| Formula | Symmetry | Case | Theory | Remark | Result | lab value |
|---|---|---|---|---|---|---|
| zirconium tantalum niobium nitride ZrTaNb2N4 | P3m1 | antimony atom occupying a tantalum lattice site (SbTa), 1 out of 4 | PBEsol | - | substitution energy 6.15 eV | - |
| TiNbSi4 | Amm2 | (010) surface, 3.5 Å film | PBEsol | - | surface energy 2.28 J/m2 | - |
| δ-TiN | - | zirconium atom occupying a titanium lattice site (ZrTi), with 6.25% zirconium | LAK | - | density of states within about 0.4 eV of the Fermi level 0.375 states/eV per atom | - |
| SiGeCO2 | C2221 | - | PBE+D3(BJ) | - | mean distance from Si to its 4 nearest neighbours 1.760 Å | - |
| Au-Ag-In compound Au3AgIn | P3m1 | (11-20) face, 4.6 Å slab | LDA | doubtful: it includes the strain energy of another functional's geometry | surface energy 1.14 J/m2 | - |
| Ru-Cu-Al compound RuCuAl4 | P2_1/m | (100) face, 4.1 Å slab | PBE | - | density of states within about 0.2 eV of the Fermi level 0.746 states/eV per atom | - |
| ordered MgS0.5Se0.5 | P4/mmm | (110) face, 5.3 Å slab | LDA | doubtful: it includes the strain energy of another functional's geometry | surface energy 0.52 J/m2 | - |
| SnSi4C3Ge2 | R3m | (11-20) face, 7.0 Å slab | r2SCAN | - | calculated band gap 0.00 eV | - |
| Sc2Ni2Sn | P4/mbm | (100) surface, 10.7 Å film | r2SCAN | doubtful: it includes the strain energy of another functional's geometry | surface energy 1.51 J/m2 | - |
| 4H-Cu | P6_3/mmc | (0001) face, 10.4 Å slab | EAM (force field) | - | surface energy 1.22 J/m2 | Cu (Fm-3m): mean surface energy 1.725 J/m² |
| ordered W0.75Mo0.25Si2 | P2/m | neutral silicon vacancy (VSi) (site 1 of 4), 24 atoms per supercell, pure elements as reference | rev-vdW-DF2 | doubtful: it includes the strain energy of another functional's geometry | formation energy 2.54 eV | - |
| indium gallium yttrium nitride InGa4YN6 | P3m1 | - | PBEsol | - | calculated widest gap near the Fermi level 0.753 eV; calculated gap between filled and empty levels 0.753 eV | - |